Simulation summary

Sr3ZnPtO6 [R-3c]; HSE06+D3; calculated least direct gap 4.65 eV; density 7.14 g/cm³; energy above competing phases -35 meV/atom
CsAg(SeO4)2 [C2/m]; hybrid DFT (HSE06); calculated least direct gap 2.18 eV
LuInO3 [P6_3cm]; hybrid DFT (HSE06); calculated least direct gap 3.60 eV; density 8.27 g/cm³; energy above competing phases 25 meV/atom; vs experimental value: density 8.3 g/cm³
CaH2P2O7 [C2/c]; hybrid DFT (HSE06); calculated least direct gap 7.78 eV